First-principles data

r²SCAN run on Sr2InGe (No. 38) finished: colour CIELAB (L*) = 72, colour CIELAB (a*) = 1, colour CIELAB (b*) = -2, colour CIELAB (C*) = 2
r²SCAN run on Ca6Pd5Zn (No. 71) finished: colour CIELAB (L*) = 86, colour CIELAB (a*) = 0.00, colour CIELAB (b*) = 13, colour CIELAB (C*) = 13
r²SCAN run on MgZn5Ga6 (No. 10) finished: colour CIELAB (L*) = 95, colour CIELAB (a*) = 0.00, colour CIELAB (b*) = -1, colour CIELAB (C*) = 1
r²SCAN run on YRh2Ge2 (No. 139) finished: colour CIELAB (L*) = 75, colour CIELAB (a*) = 2, colour CIELAB (b*) = 6, colour CIELAB (C*) = 6
r²SCAN run on LaPtAu11 (No. 12) finished: colour CIELAB (L*) = 80, colour CIELAB (a*) = 0.00, colour CIELAB (b*) = 5, colour CIELAB (C*) = 5
r²SCAN run on Pd5AgAs (P4/mmm) finished: colour CIELAB (L*) = 79, colour CIELAB (a*) = -1, colour CIELAB (b*) = 2, colour CIELAB (C*) = 2
r²SCAN run on Mg (No. 139) finished: colour CIELAB (L*) = 97, colour CIELAB (a*) = 0.00, colour CIELAB (b*) = 0.00, colour CIELAB (C*) = 0.00
r²SCAN run on Sc4Pd7Ge6 (No. 229) finished: colour CIELAB (L*) = 76, colour CIELAB (a*) = 4, colour CIELAB (b*) = 8, colour CIELAB (C*) = 9
r²SCAN run on Ru5Al6 (No. 71) finished: colour CIELAB (L*) = 78, colour CIELAB (a*) = -2, colour CIELAB (b*) = 11, colour CIELAB (C*) = 11
r²SCAN run on B2 LaMg finished: colour CIELAB (L*) = 81, colour CIELAB (a*) = 6, colour CIELAB (b*) = 0.00, colour CIELAB (C*) = 6
r²SCAN run on UIrGa5 (No. 123) finished: colour CIELAB (L*) = 76, colour CIELAB (a*) = 3, colour CIELAB (b*) = 4, colour CIELAB (C*) = 5
r²SCAN run on SrAu9In2 (No. 166) finished: colour CIELAB (L*) = 80, colour CIELAB (a*) = 2, colour CIELAB (b*) = -1, colour CIELAB (C*) = 2